formula & symmetry & system & method & average lateral strain [%] \\
\hline
PbTiO3 & R3m & -2% uniaxial strain along [0001] & DFT-PBEsol & 0.370 \\